Calculated properties

| compound | system | theory | remark | E_sol per In (bixbyite In2O3 → monoclinic ZrO2) [eV per In] | doping-induced change in the vacuum level difference (dopant-side surface minus opposite surface) [eV] |
|---|---|---|---|---|---|
| free-standing (101) slab of tetragonal (P42/nmc) ZrO2 with 6 cation layers | indexing cell: 3.6 × 3.6 × 5.2 Å, surfaces: bare, defects per 45 Å² cell: 2 In_Zr and 1 V_O, dopant position: outermost cation layer | PBEsol on r²SCAN+rVV10 geometries | not checked against measurements | 0.091 | -0.09 |